Simulation summary

r²SCAN predicts that Ca2Cu2In (Immm) has an electron-phonon coupling constant λ of 0.277 and an electrons' mean free path at 300 K of 12.08 nm.